Simulation summary

Mg1 S2 Se1 Zn2 (space group P3m1, no. 156), (11-20) surface, 4.0 Å film
functional: GGA-PBE
conduction band minimum below the vacuum level: 3.38 eV